Simulation summary

[rev-vdW-DF2] Ru(PF2)2(PF3) on the (0001) surface of ruthenium (remark: a ligand is bound by another atom than usual): Bader charge on the adsorbate (net) = -0.30 e, adsorption-induced work function shift Δφ for a surface area of 1.59 nm² per adsorbate = 0.21 eV, maximum harmonic vibrational wavenumber of the adsorbate = 808 cm^-1
[rev-vdW-DF2] CHCHCHCHCH on the (110) surface of molybdenum: Bader charge on the adsorbate (net) = -1.56 e, adsorption-induced work function shift Δφ for a surface area of 1.12 nm² per adsorbate = -0.51 eV, maximum harmonic vibrational wavenumber of the adsorbate = 3059 cm^-1
[r2SCAN+rVV10] EtOH adsorbed on α-cristobalite SiO2(101) with 4.9 F per nm², associative (non-dissociative) adsorption at 0.61 nm⁻²: Bader charge on the adsorbate (net, positive for electron loss) = 0.02 e, adsorbate-induced shift of the vacuum level = -0.32 eV
[rev-vdW-DF2] IrI2 on the (111) surface of iridium: Bader charge on the adsorbate (net) = 0.05 e, adsorption-induced work function shift Δφ for a surface area of 1.03 nm² per adsorbate = -0.83 eV, maximum harmonic vibrational wavenumber of the adsorbate = 179 cm^-1